DFT results

Task: estimate the r²SCAN result for rhombohedral B4 Hf2 N4 Zr5 (R3m).
Answer: mean atomic volume 12.1 A^3/atom